First-principles data

Q: What does r2SCAN-L give for Sr2Pd (I4/mmm)?
A: The V/N is 34.8 Å³/atom.

Q: What does r2SCAN+D3(BJ)+SOC give for famatinite Cu3S4Sb (I-42m) (uniaxially strained by +2% along [100])?
A: The theoretical electronic band gap is 0.00 eV.
Measurements on unstrained Cu3S4Sb (famatinite, I-42m) find a band gap of 0.74 eV (298 K).

Q: What does r2SCAN0 give for Cd4MgS2Se3 (Imm2) (under biaxial strain of -3% in the (001) plane)?
A: The theoretical electronic band gap is 2.86 eV.

Task: estimate the r2SCAN meta-GGA result for Be2Cd2MgTe5 (I-4m2).
Answer: V/N 29.5 Å³/atom

Q: What does r2SCAN meta-GGA give for PbSbY2Zr2 (Imma)?
A: The electronic density of states near the Fermi level (within about 0.4 eV) is 0.734 states/eV per atom and the max. Γ phonon freq. (computed cell) is 222.2 cm^-1.

Task: estimate the r2SCAN meta-GGA result for A15 GeMo3.
Answer: E_f -0.16 eV per atom
As measured, it has a formation enthalpy of -21 kJ/mol, or -0.0544 eV/atom.

Task: estimate the PET-OMat-S (machine-learned potential) result for Ga5InP3Sb3 (P3m1).
Answer: Hill shear modulus 24.92 GPa, polycrystalline Young's modulus (Hill) 64.26 GPa, stiffness matrix element C11 82.97 GPa, stiffness matrix element C12 33.85 GPa, stiffness matrix element C13 29.07 GPa and stiffness matrix element C33 110.2 GPa

Task: estimate the optPBE-vdW result for Ir5Co (P4/mmm).
Answer: electronic density of states near the Fermi level (within about 0.4 eV) 1.155 states/eV per atom, spin polarization ratio near the Fermi energy -6.22 % and maximum local spin moment 1.270 μ_B